{"formula": "Si0.5Ge0.5(100)-(2×1) with one F per dimer atom", "case": "etch step (*Si)2(*SiF)GeF + HF(g) → (*Si)2GeF2 + *SiHF (HF breaking the Ge-Si dimer bond), Ge site with initial d(Ge–F) = 1.74 Å and d(Ge–Si) = 2.40, 2.41, 2.46 Å, 1.22 nm² supercell", "xc": "transition-state theory on ωB97M-V//r²SCAN+rVV10", "remark": "r2SCAN+rVV10 missed its lab check on barriers; one random arrangement of the alloy", "log10 of the rate constant (s⁻¹) from the adsorbed state at 25 °C": -17.3, "log10 of the rate constant (s⁻¹) from the adsorbed state at 250 °C": -4.4, "log10 of the rate constant (s⁻¹) from the adsorbed state at 600 °C": 2.5}
{"formula": "polar orthorhombic (Pca21) HfO2 with Mg on 6.25% of the cation sites and compensating vacancies on 3.12% of the O sites", "case": "(111) film at 0% biaxial strain, one quasi-random Hf30Mg2O62 cell, uniform polarization reversal with oxygen crossing the cation planes, through Pbcm", "xc": "DFT (PBEsol)", "remark": "not checked against measurements", "polarization switching barrier [meV per formula unit]": 169.4, "energy of the polarization-reversed state with respect to the starting state, for a fixed dopant arrangement [meV per formula unit]": 17.6, "spontaneous polarisation along c, taken as half the switched charge [μC cm⁻²]": 68.9}
{"formula": "cubic C", "sg": "Fd-3m, #227", "case": "pair made of As at a substitutional site and H in an interstitial position, total spin moment of 0 μB in the +2 charge state and 1 μB in the +1 charge state", "xc": "r2SCAN meta-GGA", "remark": "the pair isn't bound at some charges; such values missed their lab check", "ΔE_rel at q = +2, initial geometry q = +1 [eV]": 0.33, "S_HR in charge state +2, from the geometry of charge state +1": 5.6, "effective vibrational energy ħΩ of the charge +2 state along the +2/+1 configuration coordinate [meV]": 59, "ΔE_rel at q = +1, initial geometry q = +2 [eV]": 1.36, "S_HR in charge state +1, from the geometry of charge state +2": 13, "effective vibrational energy ħΩ of the charge +1 state along the +2/+1 configuration coordinate [meV]": 103}
{"formula": "sapphire (Al2O3)", "case": "pair made of substitutional N on the O site and substitutional Y on the Al site, charge 0, spin 1/2, about C1 symmetry, nucleus: Al with 5 O at 1.86 to 2.00 Å and 1 N at 1.88 Å, 1.88 Å from the atom with the most spin", "xc": "HSE06 hybrid DFT", "remark": "the isotropic part lacks core polarization", "²⁷Al principal hyperfine constant A_ii (smallest in magnitude) [MHz]": -28.2, "principal ²⁷Al hyperfine coupling of second-largest magnitude [MHz]": -30.0, "principal ²⁷Al hyperfine coupling of largest magnitude [MHz]": -30.5}
{"formula": "non-crystalline SnO2", "case": "one Ne atom", "xc": "r²SCAN on r²SCAN+rVV10 geometries", "remark": "not checked against measurements; a learned potential made the glass", "median E_a for permeation (highest transition state on the easiest route through the glass vs. the free gas, n = 5 cells) [eV]": 2.86, "activation energy for diffusion, from the most stable site to the top of the easiest path through the glass (median of 5 cells) [eV]": 2.23}
{"formula": "reaction Ni(dmap)2(g) + 1/2 [Al(N(CH3)2)3]2(g) → Ni(s) + Al(N(CH3)2)2(dmap)(g) + Hdmap(g) + CH3NCH2(g)", "case": "Hdmap: 1-dimethylamino-2-propanol, dmap: 1-dimethylamino-2-propoxide", "xc": "r²SCAN+rVV10//rev-vdW-DF2", "remark": "this method missed its lab check, putting depositions too far uphill", "reaction energy (electronic) [eV]": 0.37, "Δ_rG at 200 °C, p_i = 1 bar for every gas [eV]": -1.24, "Δ_rG at 300 °C, p_i = 1 bar for every gas [eV]": -1.55, "Δ_rG at 400 °C, p_i = 1 bar for every gas [eV]": -1.86}
{"formula": "the gas-phase dissociative electron attachment e⁻ + Ti(OMe)4(AsH3) → Ti(OMe)3(AsH3)⁻ + OCH3", "xc": "r²SCAN-D4//ωB97X-D3(BJ)", "remark": "not checked against measurements; a ground state's spin is unsure", "thermochemical reaction threshold ΔE(0 K) [eV]": 4.00}
{"formula": "Pca2₁ ZrO2 with 6.25% Sn on the cation sites", "case": "epitaxial constraint: polar phase (111), biaxial strain -2%, orientation of lowest energy for this phase, 1 SQS, Zr30Sn2O64", "xc": "r²SCAN+rVV10", "remark": "not checked against measurements", "ΔE relative to the polar Pca2_1 film [meV per formula unit]": -0.4}
{"formula": "monoclinic ZrO2(010) between TiN(001) electrodes with 5.5 more O per nm²", "case": "Ti atom (bonded to 5 N at 1.93 to 2.16 Å and 1 F at 2.45 Å; bonded to the added F; 2.2 Å into the electrode from the electrode's outer plane) at interstitial F (2.4 Å into the electrode from the electrode's outer plane) in a stack", "xc": "r²SCAN ΔSCF", "remark": "atoms' shifts narrowly missed their lab check; one small model of the interface; includes a wider rearrangement of the stack; atoms move off their sites", "Fermi-level-referenced Ti 2p3/2 binding energy (calibrated with one measured line) [eV]": 455.09, "Ti 2p core-level shift relative to the mean binding energy inside the defect-free electrode [eV]": 0.04}
{"formula": "inward fluorine diffusion at ScSi(010) (Sc-terminated)", "case": "axes c < a < b, 1.7 F atoms/nm², from the most stable surface site to the most stable site within 2.15 Å below the surface", "xc": "r²SCAN+rVV10 + harmonic transition-state theory on rescaled rev-vdW-DF2 geometries and vibrations", "remark": "not checked against measurements; the saddle leads to a state with a displaced host atom", "log₁₀ k (T = 200 °C, k in s⁻¹)": -27.7, "log₁₀ k (T = 300 °C, k in s⁻¹)": -20.7, "log₁₀ k (T = 400 °C, k in s⁻¹)": -15.8}
{"formula": "fluorinated m-HfO2(001) with 7.6 bridging F/nm²", "case": "surface Hf atom (bonded to 4 O and 2 F, and to F of the adsorbate; 1.0 Å below the adsorbate-free surface's top heavy atom) beside intact adsorbed MoF6, adsorbate coverage of 0.95 per nm²", "xc": "r²SCAN on r²SCAN+rVV10 geometries", "remark": "one of several forms of this termination; the surface is metastable, as it has a lower form; partly dissociated, with a bond stretched by over 18%; at best metastable, as a reacted form is lower", "Bader effective charge of hafnium in the ground state [e]": 2.73, "Bader atomic charge q(Hf) in the core-hole final state, hole charge counted [e]": 2.90}
{"formula": "amorphous In-Ga-Zn-O (In:Ga:Zn = 1:2:1)", "case": "O atom (bonded to 1 In and 2 Ga; 3.90 Å from the defect) at interstitial H (charge +1; as a hydroxyl; nearest metals Ga at 2.5 Å, Zn at 2.5 Å, Zn at 2.6 Å, In at 2.8 Å and Ga at 3.0 Å)", "xc": "HSE06 on r²SCAN geometries", "remark": "such values missed their lab check; a learned potential made the glass", "¹⁷O quadrupole coupling C_Q (eQV_zz/h) [MHz]": 4.88}